crystal	space group	system	theory	remark	result
Al (aluminum)	Fm-3m, cubic	A step (close-packed, with a square microfacet) on the (111) surface, unreconstructed, one layer high	DFT-PBEsol	not checked against measurements; not converged with the slab's thickness or the k-mesh; not resolved from the numerical error	step-step repulsion coefficient A (in an energy per length of A/w² for terraces of width w) 209 meV Å
F at the Cu(111)/Ru(0001) coincidence interface	-	one solute atom per 0.72 nm², matched at 13:12 surface cells, rotated by 16.1°, Ru strained by -2.7% and -2.7%	RPBE	the same calculation in r2SCAN missed its lab check; an idealized interface, with no sites tried inside the Ru; the conductor would break within itself first	Rice-Wang change in the work of separation per solute atom (negative if embrittling) (solute on the Cu fracture surface) -1.81 eV
gas-phase reaction SnH3(OSiMe3) → SnH2 + SiMe3(OH)	-	-	transition-state theory on PBE0-D3(BJ)	not checked against measurements	log10 of the high-pressure rate constant in s⁻¹ (200 °C) -8.9; log10 of the high-pressure rate constant in s⁻¹ (300 °C) -5.0; log10 of the high-pressure rate constant in s⁻¹ (400 °C) -2.3
amorphous In-Ga-Zn oxide (In:Ga:Zn = 4:2:3)	-	O atom (bonded to 1 In, 1 Ga and 1 Zn; 2.35 Å from the defect) at interstitial H (charge -1; as a hydroxyl; nearest metals Zn at 2.5 Å, In at 2.7 Å, In at 2.7 Å, In at 2.9 Å and Ga at 3.1 Å)	DFT-r2SCAN	such values missed their lab check; a learned potential made the glass; it may ionize in a larger cell; metals trap two of the electrons, and in HSE06 such forms are almost never as stable as charge +1; the sign means little, as η is near 1	quadrupole coupling C_Q of ¹⁷O -3.27 MHz; field-gradient asymmetry η 0.92
Hf in place of one Al atom in the top plane of the Al-terminated Al3Ti(110) surface	-	-	RPBE on rescaled rev-vdW-DF2 geometries	the same calculation in rev-vdW-DF2 missed its lab check on pure metals	substitution energy (Hf taken from solid Hf, Al returned to solid Al) 1.19 eV; segregation energy (from the like site 5.4 Å deep, negative if this site is favored) 0.08 eV
a-Si3N4 surface at coverages of 4.3 nm⁻² for F and 4.3 nm⁻² for NH	-	reaction F* + BuSH → SBu* + HF (BuSH = butanethiol), 1.16 nm² cell	HSE06-D3(BJ)//r2SCAN+rVV10	not checked against measurements; its edge-sharing tetrahedra may be unusually reactive; one patch of a glass that a learned potential made; the slab has a lower form	reaction energy (from the separated reactants to the adsorbed products) 0.12 eV; reaction energy (from the separated reactants to the separated products) 0.51 eV; desorption energy of the gaseous product 0.39 eV
the aqueous cleavage of the Si-O bond of Si(NH2)3-OSiH3 (a cluster model of silicon oxynitride) by HF2⁻	-	3 further explicit waters, etchant at 1 mol/L, an alternative to the lowest path found, associative path	r2SCAN-D4/SMD//B3LYP-D4	this method missed its lab check	Gibbs energy barrier at 25 °C (largest rise from the reactants or any minimum reached first) 90.8 kJ/mol
2H-tungsten diselenide	-	H_i center, 2H polytype, at the measured lattice, charge +1	DFT-r2SCAN	such values missed their lab check, which had only other elements	initial-state W 4f binding-energy shift from the perfect crystal (mean over 3 atoms 1.9 Å from the defect's centre) 0.70 eV; initial-state Se 3d binding-energy shift from the perfect crystal (mean over 6 atoms 2.6 Å from the defect's centre) 0.50 eV; initial-state W 4f binding-energy shift from the perfect crystal (mean over 3 atoms 3.8 Å from the defect's centre) 0.40 eV; initial-state Se 3d binding-energy shift from the perfect crystal (mean over 3 atoms 4.1 Å from the defect's centre) 0.42 eV
ZrO2 in the monoclinic P21/c phase with cation-site fractions of 3.12% Al and 3.12% Gd and a compensating O-site vacancy fraction of 1.56%	-	stress-free, one quasi-random Zr30AlGdO63 cell	r2SCAN+rVV10	-	effective coordination number of Al 4.9; mean bond length of Al 1.905 Å; effective coordination number of Zr 6.6; mean bond length of Zr 2.139 Å; effective coordination number of Gd 6.8; mean bond length of Gd 2.288 Å
Ru + Pt system (two neutral atoms in free space)	-	lowest electronic state found, positive if the Pt end is positive	scalar-relativistic r2SCAN	-	dipole moment (0.4 Å apart) -4.62 D; dipole moment (0.45 Å apart) -0.26 D; dipole moment (0.5 Å apart) -2.72 D; dipole moment (0.6 Å apart) 1.41 D; dipole moment (0.7 Å apart) -2.31 D; dipole moment (0.8 Å apart) -2.72 D
gas-phase dissociative electron attachment e⁻ + ZrCl3(Me-amd) → ZrCl3 + Me-amd⁻	-	Me-amd: N,N'-dimethylacetamidinato	r2SCAN-D4//ωB97X-D3(BJ)	not checked against measurements	thermochemical threshold energy at 0 K 2.97 eV
perovskite cell of 8 CaTiO3 units with 7 of its titanium atoms replaced by hafnium	-	one quasi-random cell, stress-free	DFT-PBEsol	not checked against measurements	energy relative to 0.125 perovskite CaTiO3 + 0.875 perovskite CaHfO3 34.5 meV per formula unit
chlorine-covered silicon (001)-2×1 surface with its in-plane lattice parameter changed by −3.0%	-	reaction SiH4(g) + Cl* → H* + SiH3Cl(g) (exchange with a surface group; the two bonds swap partners) at a surface Si atom, 2.22 nm² cell	r2SCAN+rVV10	not checked against measurements	adsorption energy before reaction (negative if bound) -0.11 eV; reaction energy (from the separated reactants to the separated products) -0.05 eV; reaction energy (from the separated reactants to the adsorbed products, before desorption) 0.28 eV
reaction Al(CH3CH(CH2)CH3)2(EtCp)* → Al(CH3CH(CH2)CH3)2* + (EtCp)* on Al/Co-terminated CoAl(110)	-	-	harmonic transition-state theory on r2SCAN+rVV10//rev-vdW-DF2	the same calculation in rev-vdW-DF2 missed its lab check on barriers; the slab's lower magnetic state isn't used	log10 of the backward rate constant in s⁻¹ (300 °C, per site at unit coverages) 5.1; log10 of the reaction probability per collision from the gas (300 °C) 0.0
gaseous HfCpCl2	-	name: dichloro(cyclopentadienyl)hafnium	B2GP-PLYP-D3(BJ)//ωB97X-D3(BJ)	not checked against measurements; a ground state's spin is unsure	adiabatic electron affinity 0.78 eV; anion vertical detachment energy 0.92 eV
a 3-atom Mo cluster on monolayer MoSe2	-	lowest form found, unreacted with the surface	DFT-PBEsol	the same calculation in r2SCAN+rVV10 missed its lab check; rests on an intact structure that is metastable against reacting with the surface; the flat form isn't level	binding energy per atom against isolated adatoms (positive if bound) 2.22 eV; energy to detach one atom as an isolated adatom 3.21 eV; energy per atom relative to the bulk metal 3.63 eV; binding energy per atom against free atoms (positive if bound) 3.49 eV